Calculated properties

Within hybrid DFT (HSE06), Na4Cd4P2BiSb [Pm] (remark: doubtful: it includes the strain energy of another functional's geometry) is found to have an energy of mixing from Na2Cd2PSb and Na2Cd2PBi in the R3m structure of 2.320 meV/atom.